Computed values

C in place of Si close to the boundary between the SiO2 film and the 4H-SiC(1-100) substrate, at a depth of 2.7 Å in amorphous SiO2 from interface 1, 4-fold coordinated by O
functional: HSE06
remark: one site in one model; one charge is only metastable; this method missed its lab check
Et − Ev (0/-2), 4H-SiC: 3.49 eV
0/-2 transition level below the CBM of 4H-SiC: -0.36 eV
trap energy ET − EV for the 0/-2 transition, with respect to the a-SiO2 valence band: 5.71 eV
EC − Et (0/-2, a-SiO2): 1.76 eV